{"compound": "gas-phase reaction Fe(dmap)2 + H2O → Fe(OH)(dmap) + Hdmap", "system": "dmap: 1-dimethylamino-2-propoxo", "method": "transition-state theory on ωB97M-V//PBE0-D3(BJ)", "remark": "not checked against measurements; the saddle lies below the separated products; a ground state's spin is unsure; the reactants first form a complex; the barrier from the reactants' complex may be much higher", "base-10 logarithm of the per-molecule reaction rate in s⁻¹ at 200 °C and p(co-reactant) = 100 Pa": 3.5, "base-10 logarithm of the per-molecule reaction rate in s⁻¹ at 300 °C and p(co-reactant) = 100 Pa": 4.6, "base-10 logarithm of the per-molecule reaction rate in s⁻¹ at 400 °C and p(co-reactant) = 100 Pa": 4.3}
{"compound": "gas-phase reaction Hf(OEt)4 + H2O → Hf(OH)(OEt)3 + EtOH", "method": "transition-state theory on ωB97M(2)//PBE0-D3(BJ)", "remark": "not checked against measurements; the saddle lies below the separated products; the reactants first form a complex; the barrier from the reactants' complex may be much higher", "base-10 logarithm of the per-molecule reaction rate in s⁻¹ at 200 °C and p(co-reactant) = 100 Pa": 2.1, "base-10 logarithm of the per-molecule reaction rate in s⁻¹ at 300 °C and p(co-reactant) = 100 Pa": 1.9, "base-10 logarithm of the per-molecule reaction rate in s⁻¹ at 400 °C and p(co-reactant) = 100 Pa": 1.9}
{"compound": "the gas-phase reaction CuCp + H2O → Cu(OH) + CpH", "method": "transition-state theory on r2SCAN-D4//PBE0-D3(BJ)", "remark": "not checked against measurements; the saddle lies below the separated products; the barrier from the reactants' complex may be much higher", "base-10 logarithm of the per-molecule reaction rate in s⁻¹ at 200 °C and p(co-reactant) = 100 Pa": 1.6, "base-10 logarithm of the per-molecule reaction rate in s⁻¹ at 300 °C and p(co-reactant) = 100 Pa": 2.7, "base-10 logarithm of the per-molecule reaction rate in s⁻¹ at 400 °C and p(co-reactant) = 100 Pa": 3.4}
{"compound": "gas-phase reaction Rh(EtCp)(C2H4)2 + NH3 → Rh(NH2)(C2H4)2 + EtCpH", "method": "transition-state theory on PBE0-D3(BJ)", "remark": "not checked against measurements; the saddle lies below the separated products; the barrier from the reactants' complex may be much higher", "base-10 logarithm of the per-molecule reaction rate in s⁻¹ at 200 °C and p(co-reactant) = 100 Pa": -15.4, "base-10 logarithm of the per-molecule reaction rate in s⁻¹ at 300 °C and p(co-reactant) = 100 Pa": -12.4, "base-10 logarithm of the per-molecule reaction rate in s⁻¹ at 400 °C and p(co-reactant) = 100 Pa": -10.2}
{"compound": "gas-phase reaction Rh(EtCp)(CO)2 + NH3 → Rh(NH2)(CO)2 + EtCpH", "method": "transition-state theory on r2SCAN-D4//PBE0-D3(BJ)", "remark": "not checked against measurements; the saddle lies below the separated products; the barrier from the reactants' complex may be much higher", "base-10 logarithm of the per-molecule reaction rate in s⁻¹ at 200 °C and p(co-reactant) = 100 Pa": -10.4, "base-10 logarithm of the per-molecule reaction rate in s⁻¹ at 300 °C and p(co-reactant) = 100 Pa": -7.7, "base-10 logarithm of the per-molecule reaction rate in s⁻¹ at 400 °C and p(co-reactant) = 100 Pa": -6.2}
{"compound": "gas-phase reaction SeH2 + NH3 → SeH(NH2) + H2", "method": "transition-state theory on ωB97M(2)//PBE0-D3(BJ)", "remark": "not checked against measurements; the barrier from the reactants' complex may be much higher", "base-10 logarithm of the per-molecule reaction rate in s⁻¹ at 200 °C and p(co-reactant) = 100 Pa": -31.7, "base-10 logarithm of the per-molecule reaction rate in s⁻¹ at 300 °C and p(co-reactant) = 100 Pa": -25.7, "base-10 logarithm of the per-molecule reaction rate in s⁻¹ at 400 °C and p(co-reactant) = 100 Pa": -21.4}
{"compound": "gas-phase reaction AlH3 + HF → AlH2F + H2", "method": "transition-state theory on PBE0-D3(BJ)", "remark": "not checked against measurements; the reactants first form a complex; the barrier from the reactants' complex may be much higher", "base-10 logarithm of the per-molecule reaction rate in s⁻¹ at 400 °C and p(co-reactant) = 100 Pa": 6.8}
{"compound": "gas-phase reaction FeCp2 + H2O → FeCp(OH) + CpH", "method": "transition-state theory on ωB97M(2)//PBE0-D3(BJ)", "remark": "not checked against measurements; the saddle lies below the separated products; far from the other functionals; the products need a change of spin; the barrier from the reactants' complex may be much higher", "base-10 logarithm of the per-molecule reaction rate in s⁻¹ at 200 °C and p(co-reactant) = 100 Pa": -30.8, "base-10 logarithm of the per-molecule reaction rate in s⁻¹ at 300 °C and p(co-reactant) = 100 Pa": -24.7, "base-10 logarithm of the per-molecule reaction rate in s⁻¹ at 400 °C and p(co-reactant) = 100 Pa": -20.3}